Q: What does r2SCAN-D4//ωB97X-D3(BJ) give for the post-reaction complex of the ligand exchange In(CH₃)₃ + AlI₃ → In(CH₃)₂I + Al(CH₃)I₂ in the gas phase (spin-zero state) (remark: not checked against measurements)?
A: The 298 K enthalpy referenced to the isolated reactants is -165.0 kJ mol⁻¹.

Q: What does PBE0-D3(BJ) give for the gas-phase reaction AlH2F → AlF + H2 (remark: not checked against measurements)?
A: The ΔH_r(T = 298 K) is 63.2 kJ mol⁻¹ and the entropy of reaction at 298 K and 1 bar is 104 J/(mol K).

Q: What does HSE06 on r2SCAN geometries give for an O atom (bonded to 2 In and 2 Zn; 2.83 Å from the defect) at an O vacancy holding two H (charge +2; as one H on metal and a hydroxyl; the missing O was bonded to 3 In and 1 Ga; nearest metals Ga at 1.8 Å, In at 2.3 Å, In at 2.3 Å, In at 2.3 Å and In at 3.5 Å) in amorphous phase of In-Ga-Zn-O with 5:1:3 cation stoichiometry (remark: such values missed their lab check; a learned potential made the glass)?
A: The C_Q (e²qQ/h) of ¹⁷O is 2.83 MHz.

Task: estimate the HSE result for the Va_In-Va_O complex in bixbyite In₂O₃ (Ia-3) (charge 0, spin 1/2, on the In site with 6 O at a mean 2.19 Å, about C1 symmetry, nucleus: In with 6 O at 2.13 to 2.25 Å, 2.25 Å from the atom with the most spin) (remark: this charge is never the stable one; the sign means little, as η is near 1).
Answer: C_Q(¹¹⁵In) 174 MHz and nuclear quadrupole coupling asymmetry η 0.99